Simulation summary

| Compound | Space group | System | Functional | Remark | Result |
|---|---|---|---|---|---|
| zinc indium fluoride ZnInF5 | C2/c | point defect He_i[0], 28-atom simulation cell | r2SCAN | - | largest shift of a host atom 0.221 Å |
| VW4CrN6 | P3m1 | In substituting for Cr, 1 in 4 | PBEsol | - | density of states within about 0.4 eV of the Fermi level 0.438 states/eV per atom; spin polarisation near the Fermi level 9.25 %; net spin moment of the cell 4.571 μB; largest spin moment on one atom 1.274 μB |
| OsRb2F2Cl4 | C2/m | point defect Rb_i[0], 36-atom simulation cell, with respect to the elemental phases | PBEsol | - | defect formation energy -1.0 eV |
| MnNaSi2O6 | C2/c | - | r2SCAN | - | shortest distance between two atoms 1.605 Å |
| barium iridium silicide BaIr4Si4 | I4/m | (001) surface plane, slab thickness = 4.1 Å | r2SCAN | - | surface energy 1.6 J/m2 |
| yttrium silicide Y3Si2 | P4/mbm | point defect He_i[0], 30-atom simulation cell | HISS | - | density of states within about 0.4 eV of the Fermi level 0.590 states/eV per atom |
| ordered SnSe1.5Te0.5 | Pm | - | rVV10 | doubtful: it relaxed to a cell whose proportions differ from the given one's by over 8% | bulk modulus 33 GPa |
| lithium calcium silver phosphide Li2CaAg2P2 | R-3m | - | PBEsol | - | lowest optical phonon at the zone centre (negative if imaginary) 72.36 cm⁻¹ |